DFT results

Y5PtBi2 (space group Pnma) by r2SCAN+rVV10 → principal EFG component V_zz at the Pt site 16.7 ×10²¹ V/m², asymmetry parameter of the electric field gradient at Pt 0.80
hexagonal Cu₃Ta₇O₁₉ (space group P6₃/m), electrons as charge carriers by HSE06 → Seebeck coefficient S at T = 600 K and doping concentration 1e+18 cm⁻³ -644 μV/K, Seebeck coefficient S at T = 600 K and doping concentration 1e+19 cm⁻³ -446 μV/K, Seebeck coefficient S at T = 600 K and doping concentration 1e+20 cm⁻³ -251 μV/K, Seebeck coefficient S at T = 600 K and doping concentration 1e+21 cm⁻³ -76 μV/K
monoclinic Ca₄NiAu (space group C2/c), Mössbauer hyperfine parameters of 197Au by r2SCAN → quadrupole splitting ΔE_Q of Au 0.76 mm/s, principal EFG component V_zz at the Au site 7.03 ×10²¹ V/m², asymmetry parameter of the electric field gradient at Au 0.29
monoclinic LaNi₃AuGa (space group P2/m) by r2SCAN → Au quadrupolar coupling magnitude 323 MHz, highest zero-field quadrupole resonance frequency of the Au nuclei 177 MHz
tetragonal V₁₄MoIr (space group P4/mmm) by r2SCAN → elastic constant C44 39.2 GPa, elastic constant C66 38.4 GPa
NbYO₄/4H-SiC gate stack by r2SCAN with hybrid band edges (remark: a learned potential made the glass; this method failed a lab check: barrier for electrons) → conduction-band offset ΔE_c (NbYO₄ minus 4H-SiC) -0.13 eV
tetragonal La₆CuAl (space group I4/mmm) by r2SCAN → principal EFG component V_zz at the Cu site 0.24 ×10²¹ V/m², asymmetry parameter of the electric field gradient at Cu 0.00, Cu quadrupolar coupling magnitude 1.28 MHz, highest zero-field quadrupole resonance frequency of the Cu nuclei 0.638 MHz, principal EFG component V_zz at the Al site -0.06 ×10²¹ V/m², asymmetry parameter of the electric field gradient at Al 0.00
tetragonal Cs₂KRhOF₅ (space group I4mm) by r2SCAN → m_e* (∥ ab) 6.3 m_e
monoclinic FeI₂ (space group C2/m) by HSE06 → theoretical smallest direct gap 3.12 eV, theoretical fundamental gap including spin–orbit effects 2.78 eV
fluorite-type GdH₂ by PBEsol → room-temperature resistivity 22.0 micro-ohm cm
cobalt triantimonide (110) [Im3̄] covered by Nb₃Te (110) [Pm3̄n] by r2SCAN+rVV10 with HSE06 band edges (remark: this method failed a lab check: a barrier's change between two metals on one substrate) → Schottky barrier height for electrons 0.54 eV, Schottky barrier height for holes 0.22 eV
hexagonal AlTe (space group P6₃/mmc) by r2SCAN+SOC (remark: The undoped crystal's own electrons and holes change the coefficient by 10 μV/K or more up to 10¹⁸ per cm³ at 900 K, and the second set's often at heavier doping and lower temperature too. Those values hang on the gap, and on giving electrons and holes the same relaxation time. r2SCAN usually makes a gap too narrow. HSE06 gives these bands a gap of 1.38 eV) → S_undoped(600 K) -28 μV/K, S_undoped(900 K) -41 μV/K
monoclinic CoPt₅ (space group C2/m) by r2SCAN → principal EFG component V_zz at the Co site 5.59 ×10²¹ V/m², asymmetry parameter of the electric field gradient at Co 0.21
AlTaO4 (space group I41md), Ta on Al's site, in the growth that favours it most by r2SCAN with HSE06 band edges → midgap formation energy -2.33 eV
SrPdPt2Ge2 (space group P-3m1) by r2SCAN → principal EFG component V_zz at the Pt site 5.86 ×10²¹ V/m², asymmetry parameter of the electric field gradient at Pt 0.00
a-Zr₃₃.₃₃O₆₆.₆₇ (at.%), interstitial cobalt atom by HSE06 (remark: this method failed its lab check; a learned potential made the glass) → standard deviation over sites of the +4/+3 transition level above the valence band edge 0.46 eV, standard deviation over sites of the +4/+2 transition level above the valence band edge 0.14 eV